Calculated properties

DFT (PBE) run on tetragonal ordered Cs0.5Li0.5Cl (P4/nmm, No. 129) finished: cell volume per atom = 29.3 Å^3/atom
DFT (PBEsol) run on galena (lead sulfide), (001) face, 9.0-Å-thick slab finished: surface energy σ = 0.33 J/m²
r2SCAN meta-GGA run on trigonal Ta2ZrC3 (P-3m1, No. 164), boron substitutional on carbon (site 2 of 4), 1 in every 18 substituted finished: lattice parameter a = 3.219 Å, c-axis length = 15.77 Å, average distance from the dopant site to its 6 nearest neighbors = 2.313 Å, volume change per atom = 0.521 %
DFT (PBEsol) run on monteponite (cadmium oxide), (001) face, 4.7-Å-thick slab finished: N(E) within ~0.2 eV of E_F = 0.114 states/eV per atom
DFT (PBE) run on LiFeF4 (Cmmm), (100) surface, 9.7 Å film (remark: not the ground state) finished: mean nearest-neighbor separation = 1.884 Å, film thickness t from the outermost nuclear positions = 9.172 Å, minimum nearest-neighbour distance = 1.730 Å
rVV10 run on ScSbSeTe2 (R3m) (remark: doubtful) finished: electron effective mass = 0.71 m_0
optB88-vdW run on trigonal MoNbS3Se (P3m1, No. 156) (remark: doubtful) finished: N(E) within ~0.4 eV of E_F = 0.376 states/eV per atom
DFT (PBEsol) run on SnCd2Se2Te (P3m1), (11-20) surface, 4.2 Å film finished: ionization potential (IP) = 5.34 eV
DFT (PBEsol) run on In2GaSb3 (P3m1) finished: bulk modulus B_0 = 45 GPa
PET-OMat-S+D3(BJ) (machine-learned potential) run on ZrSnS2Se2 (Pm), sheet, 1 layer finished: formation energy from the elements = -0.83 eV per atom
r2SCAN meta-GGA run on bcc iron, (110) face, 9.8-Å-thick slab finished: net magnetization = 2.65 μB/atom
PBE+D3(BJ) run on monoclinic V2W2S5Te3 (Cm, No. 8) finished: N(E) within ~0.4 eV of E_F = 0.472 states/eV per atom
DFT (PBE) run on hexagonal TaHfN2 (P-6, No. 174) finished: volumetric mass density = 13.32 g/cc, mean nearest-neighbor separation = 2.154 Å, lattice parameter a = 5.296 Å, c-axis length = 5.968 Å, Ta–neighbour distance averaged over the 6 closest atoms = 2.189 Å
PBE+D3(BJ) run on monoclinic WTeS (C2/m, No. 12) finished: lattice parameter a = 26.93 Å, b lattice parameter = 3.317 Å, c-axis length = 5.669 Å, volumetric mass density = 9.073 g/cc, mean nearest-neighbor separation = 2.502 Å, lattice parameter β (conventional cell) = 96.77 °
PBEsol+D3 run on BaCu2As2 (I4/mmm), (101) surface, 11.8 Å film (remark: doubtful: it includes the strain energy of another functional's geometry) finished: surface energy σ = 1.02 J/m²
DFT (PBEsol) run on trigonal In3PAsSb (P3m1, No. 156) finished: bulk modulus B_0 = 53 GPa